With ωB97M-V//r2SCAN+rVV10, we obtain for the reaction HfCpCl3 → Hf(C5H5)Cl2* + Cl* (opening one of the surface's Si-Si bonds; HfCpCl3 = trichloro(cyclopentadienyl)hafnium) on Si(100)-(2×1), with one H on each dimer atom (1.18 nm² cell) (remark: r2SCAN+rVV10 missed its lab check on barriers) a transition-state energy relative to the adsorbed state of 1.84 eV and a saddle-point energy relative to the isolated reactants of 1.22 eV.
With r2SCAN+rVV10, we obtain for the reaction O-H* + RuCpEt(CO)2 → O-RuEt(CO)2* + CpH (RuCpEt(CO)2 = dicarbonyl(cyclopentadienyl)(ethyl)ruthenium) on amorphous HfO2 with 6.7 OH per nm² (1.19 nm² cell) (remark: this method missed its lab check on barriers; a higher saddle may lie on the way; one patch of a glass that a learned potential made) a transition-state energy relative to the adsorbed state of 1.38 eV and a saddle-point energy relative to the isolated reactants of 0.33 eV.
Calculations on the etch step (*O)4Si + HF(g) + NH3(g) → (*O)3SiF + *OH + NH3(g) (HF breaking the Si-O back bond, with NH3 as the proton's relay) on bare α-quartz SiO2(0001), closed by siloxane bridges (1.44 nm² cell) with HSE06-D3(BJ)//r2SCAN+rVV10 with a ωB97M-V cluster correction (remark: r2SCAN+rVV10 missed its lab check on barriers; the products lie above the transition state; the saddle covers only part of the step) yield a ΔE‡ relative to the adsorbed reactants of 0.19 eV and a ΔETS vs. isolated reactants of -0.70 eV.
Calculations on the reaction Ge2H6(g) → GeH3* + GeH3* (dissociative adsorption; GeH3 goes to the Si atom and GeH3 to the Ge atom) at the two atoms of one dimer (bare Si and bare Ge) on hydrogen-covered Si0.5Ge0.5 (001) surface with 2×1 periodicity, apart from the reaction site, with in-plane lattice constrained to silicon (ε = −2.0%) (2.36 nm² cell) with r2SCAN+rVV10 (remark: this method missed its lab check on barriers; a lower path may exist; one random arrangement of the alloy) yield a forward reaction barrier from the adsorbed state of 0.83 eV, an energy of the transition state above the separated reactants of 0.21 eV and an effective energy barrier (largest climb from any state to any later state on the path) of 0.83 eV.
Calculations on the reaction C4H12NSi* + H2O → C4H13NOSi + H* at a full inhibitor layer of bis(dimethylamino)dimethylsilane (bound by SiMe2(NMe2)2 + H* → SiC4H12N* + C2H7N; 1.8 per nm²) on amorphous Al2O3 with 7.2×10¹⁴ OH/cm² (1.11 nm² cell) with optB88-vdW//r2SCAN+rVV10 (remark: r2SCAN+rVV10 missed its lab check on layers' densities and losses; a higher saddle may lie on the way; one patch of a glass that a learned potential made; the slab has a lower form) yield a transition-state energy relative to the adsorbed state of 1.81 eV and a saddle-point energy relative to the isolated reactants of 1.04 eV.
Calculations on the reaction O-H* + SiMe3(NMe2) → O-SiMe3* + HNMe2 (first ligand exchange) on hydroxylated bixbyite In2O3(111) surface with a bridging OH density of 3.4 nm⁻² (1.78 nm² cell) with HSE06-D3(BJ)//r2SCAN+rVV10 (remark: r2SCAN+rVV10 missed its lab check on barriers; a lower path may exist; the saddle may be that of another motion) yield a forward reaction barrier from the adsorbed state of 0.76 eV, an energy of the transition state above the separated reactants of -0.30 eV, a ΔE‡_rev (adsorbed products) of 0.65 eV and an overall energy barrier including desorption (largest rise from any state to a later one) of 0.83 eV.
Calculations on the reaction Cl* + BuSH → SBu* + HCl (BuSH = butanethiol) on β-Si3N4(0001) surface with 6.0 Cl atoms and 6.0 NH groups per nm² (1.50 nm² cell) with HSE06-D3(BJ)//r2SCAN+rVV10 (remark: r2SCAN+rVV10 missed its lab check on barriers) yield a transition-state energy relative to the adsorbed state of 1.99 eV and a saddle-point energy relative to the isolated reactants of 1.55 eV.
Calculations on the reaction Mo(CO)5* + H2 → Mo(CO)5(H2) (which leaves the surface) on amorphous MoO3 with 4.1 OH per nm² (a model of molybdenum's native oxide), carrying the product of Mo(CO)6 → Mo(CO)5* + CO (1.46 nm² cell) with HSE06-D3(BJ)//r2SCAN+rVV10 (remark: not checked against measurements; from a constrained structure, not a true saddle; one patch of a glass that a learned potential made; the precursor's own reaction is doubtful) yield a transition-state energy relative to the adsorbed state of 0.43 eV and a saddle-point energy relative to the isolated reactants of 0.25 eV.
Calculations on the reaction C2H5O* + H2 → EtOH + H* at a full inhibitor layer of ethanol (bound by EtOH → C2H5O* + ½ H2; 5.7 per nm²) on Ru (0001), bare (1.57 nm² cell) with r2SCAN+rVV10 (remark: this method missed its lab check on layers' densities and losses; a barrierless path may exist; a higher saddle may lie on the way; includes a rearrangement of the surface; the adsorbed molecule has a nearly broken bond) yield a transition-state energy relative to the adsorbed state of 0.23 eV.